First-principles data

compound	case	functional	remark	free-surface segregation energy E_seg^FS (solute on the TiN fracture surface, referenced to a substitutional site in bulk WSi2, negative if bound) [eV]
Sb occupying Si sites at the coincidence-lattice interface of tetragonal WSi2(110) against N-terminated TiN(111)	areal solute density 1/0.71 nm⁻², commensurate 4:9 surface cells, θ = 0.2°, ε(TiN) = 1.2%, 0.4%	DFT-r2SCAN	not checked against measurements; an idealized interface, with no sites tried inside the TiN; the fracture surfaces are metastable	-2.06